Simulation summary

near-interfacial V_O in an amorphous SiO₂/InGaZnO₄ bilayer, both layers amorphous, 1.3 Å into the amorphous InGaZnO4 from interface 1; HSE (remark: one site in one model; shallow levels aren't counted; a lower structure may be missing); stable charge across the gap of amorphous InGaZnO4 2 e